DFT results

Formula & Symmetry & Case & experiment & Method & Remark & ΔE$_{f}$ [eV per atom] \\
\hline
TiCoGe2Si2 & R3m & - & - & SevenNet-l3i5 (machine-learned potential) & - & -0.28 \\
ordered Cd$_{0.25}$Zn$_{0.75}$S$_{0.5}$Se$_{0.5}$ & Pm, monoclinic & - & - & DFT-LDA & doubtful: it includes the strain energy of another functional's geometry & -0.71 \\
ordered In$_{0.4}$Ga$_{0.6}$As$_{0.8}$Sb$_{0.2}$ & I$\bar{4}$m2, tetragonal & - & - & PET-MAD-S 1.6 (machine-learned potential) & - & -0.35 \\
RuAl3 & C2/c & - & - & HSE & - & -0.46 \\
TaW4 & R-3m & - & - & MACE-MPA-0 (machine-learned potential) & - & -0.08 \\
intermetallic Nb$_{5}$Ni & Cmmm, orthorhombic & - & - & HSE & - & 0.01 \\
Ti2TaSn & Fm-3m & - & - & HSE & doubtful: it includes the strain energy of another functional's geometry & -0.21 \\
intermetallic ScCd$_{2}$ & P6/mmm, hexagonal & - & - & BEEF-vdW & - & -0.20 \\
Ba$_{2}$LaTaO$_{6}$ (barium lanthanum tantalum oxide) & C2/m, monoclinic & - & - & WC & doubtful: it includes the strain energy of another functional's geometry & -3.15 \\
Ta2WMoN4 & Amm2 & - & - & LAK & doubtful: it includes the strain energy of another functional's geometry & -0.73 \\
ScZrV$_{2}$As$_{2}$ (scandium zirconium vanadium arsenide) & I4mm, tetragonal & - & - & PET-OMAD-S (machine-learned potential) & - & -0.93 \\
ordered HfTa$_{0.5}$Nb$_{0.5}$Ge & Immm, orthorhombic & - & - & BEEF-vdW & - & -0.56 \\
LaYO$_{2}$H$_{2}$ & P$\bar{4}$m2, tetragonal & 1 + 1 superlattice & - & RPA@r²SCAN & - & -2.39 \\
TiNb2TaC3 & R3m & - & - & MACE-MPA-0 (machine-learned potential) & - & -0.62 \\
Pb2C & I-4m2 & - & - & r²SCAN & - & 1.02 \\
ordered Cd$_{0.5}$Zn$_{0.5}$S$_{0.25}$Te$_{0.5}$Se$_{0.25}$ & Pm, monoclinic & - & - & r²SCAN & - & -0.65 \\
Ag$_{4}$InSn$_{3}$Sb$_{4}$ (silver indium tin antimonide) & Pm, monoclinic & - & - & PET-OMAD-S (machine-learned potential) & - & 0.04 \\
CaTaNbO$_{6}$ (calcium tantalum niobium oxide) & Cm, monoclinic & - & - & r²SCAN & - & -3.18 \\
Ti2CO & P-3m1 & - & - & SCAN & - & -1.86 \\
alpha-TiBr$_{3}$ & - & - & formation enthalpy = -131.5 kcal/mol (BiI3 type, 298 K) & r²SCAN+D3(BJ) & - & -1.64 \\
ZnZr3 & P63/mmc & - & - & r²SCAN & - & -0.10 \\
CdI$_{2}$Cl & C2, monoclinic & - & - & HSE & - & -0.69 \\
Rb2AgBr3Cl & Amm2 & - & - & r²SCAN+rVV10 & - & -1.48 \\
GePbSi$_{3}$C$_{4}$Sn & P1, triclinic & - & - & PET-OMAD-S (machine-learned potential) & - & 0.44 \\
EuPtAgGe$_{2}$ (europium platinum silver germanide) & I$\bar{4}$m2, tetragonal & - & - & r²SCAN & not the ground state & -0.60 \\
TiTa$_{2}$CN$_{2}$ & P3m1, trigonal & - & - & HSE & - & -0.99 \\
B$_{3}$N$_{2}$Sb & P$\bar{4}$m2, tetragonal & - & - & vdW-DF3-opt1 & - & -0.16 \\
intermetallic Ti$_{2}$Cu$_{3}$Ag & P$\bar{6}$m2, hexagonal & - & - & GGA-PBEsol & - & -0.06 \\
intermetallic Li$_{4}$Co & I4/m, tetragonal & - & - & BEEF-vdW & - & 0.17 \\
intermetallic Zn$_{3}$Al & Cmmm, orthorhombic & - & - & GGA-PBEsol & - & 0.02 \\
Sn$_{3}$CSi & R3m, rhombohedral & - & - & GGA-PBEsol & - & 0.54 \\
Ni2AlSi2 & P-3m1 & - & - & rMS-RPBEl & - & -0.42 \\